Calculated properties

Formula & Symmetry & Case & Method & Remark & Result \\
\hline
LuAgF₄ & P4/mmm, #123 & - & TASK & - & calculated bandgap 4.44 eV \\
Tl₃ClBr₂ & P-3m1, #164 & - & r2SCAN meta-GGA & without LO-TO splitting & highest optical phonon frequency at Γ 134 1/cm \\
Cs₂CaTe₂ & Ibam, #72 & - & LMBJ & - & electron band mass 1.93 m₀ \\
hexagonal close-packed titanium & - & under uniaxial strain of -1% in the [0001] direction & DFT (PBEsol) & - & basal-plane ρλ 11.89 10⁻¹⁶ Ω m²; ρλ product along [001] 9.977 10⁻¹⁶ Ω m²; ΔE vs. the undeformed cell 0.539 meV/atom; longitudinal stress in uniaxial tension (+) or compression (−) -1.419 GPa \\
Zn₂PtAg & Pmmm, #47 & - & HISS & - & calculated bandgap 0.00 eV \\
In₄GeBi₂S & I-42m, #121 & at the lattice parameters of In₄GeSb₂S & r2SCAN meta-GGA & without LO-TO splitting & highest optical phonon frequency at Γ 219 1/cm \\
KRbAuBr₃F & Pm, #6 & - & HSE06 hybrid DFT & - & calculated bandgap 0.00 eV \\
C15 TaCr₂ & - & (111) plane strained biaxially by +1.5% & r2SCAN+SOC & - & calculated bandgap 0.00 eV \\
Hf₂RuCu & Fm-3m, #225 & under uniaxial strain of +0.8% in the [110] direction & MS-PBEl & - & calculated bandgap 0.00 eV \\
ZrMoGe4 & Cmmm & - & OFR2 & - & mean atomic volume 16.3 A^3/atom \\
ordered Hf₀.₂₅Zr₀.₅Ti₀.₂₅O₂ & P-42m, #111 & +1% biaxial (100) strain at constant perpendicular cell length & DFT (PBEsol) & - & ΔE vs. the undeformed cell 3.521 meV/atom; avg. in-plane stress (+ = tension) 5.136 GPa \\
Mg₂LaCuP₃ & P6₃/mmc, #194 & - & DFT (PBEsol) & - & density of states within about 0.4 eV of the Fermi energy 0.396 states/eV per atom; G_VRH 19.67 GPa; Young's modulus (Voigt–Reuss–Hill average) 53.95 GPa; c11 112.4 GPa; c12 58.26 GPa; c13 42.24 GPa \\
HfTiRuZn & I4/mmm, #139 & - & r2SCAN meta-GGA & - & density of states within about 0.2 eV of the Fermi energy 0.337 states/eV per atom \\
LaCo5Al2 & I4/mmm & - & r2SCAN meta-GGA & without LO-TO splitting & highest optical phonon frequency at Γ 359 1/cm \\
ordered HgSi₀.₇₅Ge₀.₂₅Te & P3m1, #156 & - & rVV10 & - & density of states within about 0.4 eV of the Fermi energy 0.224 states/eV per atom; G_VRH 8.53 GPa; Young's modulus (Voigt–Reuss–Hill average) 21.26 GPa; c11 31.06 GPa; c12 -4.60 GPa; c13 15.92 GPa \\
Mo₄PdSi₅ & P4/mmm, #123 & at the lattice parameters of Ru₄PdSi₅ & r2SCAN+SOC & doubtful & density of states within about 0.2 eV of the Fermi energy 0.852 states/eV per atom \\
ordered In₀.₂₅Ga₀.₇₅N & P-4m2, #115 & - & DFT-LDA & - & mean atomic volume 12.3 A^3/atom \\
Co3PtN & Pm-3m & - & PET-OMat-S (machine-learned potential) & - & mean atomic volume 11.0 A^3/atom \\
titanium monoarsenide & P-6m2, #187 & - & WC & - & density of states within about 0.2 eV of the Fermi energy 0.661 states/eV per atom; average Fermi velocity 2.642 10⁵ m/s; DOS spin polarization near EF -6.36 %; largest single-site spin moment (m_max) 0.502 μB \\
8H-carborundum & - & under uniaxial strain of +1.5% in the [0001] direction & PET-MAD-S 1.6 (machine-learned potential) & - & ΔE vs. the undeformed cell 3.431 meV/atom; longitudinal stress in uniaxial tension (+) or compression (−) 7.131 GPa \\
GeSiO4 & I41md & -2% uniaxial strain along [110] & PBE0 & - & calculated bandgap 6.11 eV \\
Zr2Cd & I4/mmm & - & HSE06 hybrid DFT & - & density of states within about 0.2 eV of the Fermi energy 0.566 states/eV per atom; average Fermi velocity 4.070 10⁵ m/s \\
Al₂BiSbTe₄ & P2/m, #10 & - & r2SCAN meta-GGA & - & frequency of the lowest Γ-point optical mode (negative values denote imaginary frequencies) -41.72 1/cm \\
BiSb₅O₈S & P1, #1 & - & DFT (PBEsol) & - & mean atomic volume 17.3 A^3/atom \\